formula, symmetry, case, method, remark, result
hcp Zn, P63/mmc, +1.5% biaxial strain in the (11-20) plane, DFT-PBEsol, doubtful, strain-induced change in total energy 3.513 meV atom⁻¹
In3W, Fm-3m, -, DFT-PBE, -, mean density of states in a window of roughly ±0.4 eV centred on EF 1.066 states/eV per atom
PtPb, P63/mmc, -, DFT-PBEsol, without LO-TO splitting, highest-frequency Γ mode without LO–TO splitting 169 1/cm
tetragonal BaCuSF, P4/nmm, -, LAK, -, electron effective mass 0.51 m_0